First-principles data

ωB97M-V without VV10//ωB97X-D3(BJ) gives gaseous HfF4(OH2) (name: aquatetrafluorohafnium) a μ of 4.89 D.
LAK on r2SCAN geometries gives an In atom (neighbours O at 2.03, 2.05, 2.09, 2.18 and 2.30 Å; nearest metal In at 3.13 Å; 3.71 Å from the defect) at an O vacancy (charge +1; the missing O was bonded to 1 In and 2 Zn; nearest metals Zn at 1.8 Å, In at 2.1 Å, Zn at 2.5 Å, In at 3.5 Å and In at 3.5 Å) in amorphous oxide of In and Zn in the atomic ratio 2:1 (remark: a learned potential made the glass; this form is never the stable one in HSE06) a spin-up minus spin-down s-electron count in the atomic PAW sphere of -0.001 electrons, a p spin population ρ_p inside the atom's PAW sphere of -0.002 electrons and a net spin of d character in the atom's projector augmented-wave sphere of 0.000 electrons.
PBEsol on rescaled r2SCAN geometries gives the bound C–vacancy pair, with the vacancy on the Si site, in Ni2Si (space group Pnma) (relative to the defect-free crystal, C adjacent to 6 Ni, CH4 as C source and H2 as by-product, pure Si as reservoir for the removed Si) (remark: not checked against measurements) a solution energy without ZPE correction of 4.95 eV and an energy of solution corrected for zero-point vibrations using r2SCAN frequencies of 4.37 eV.
RPBE gives adsorbed Nb cluster of size n = 2 on Cu(111) (most stable structure located, not reacted with the substrate) (remark: the same calculation in r2SCAN+rVV10 missed its lab check) an island binding energy per atom with respect to well-separated adatoms (> 0 if bound) of 1.33 eV, a detachment energy of one atom to an isolated adatom of 2.66 eV, a formation energy per atom relative to the bulk metal of 2.10 eV and an average binding energy per atom of the supported cluster, free-atom reference (positive = bound) of 4.29 eV.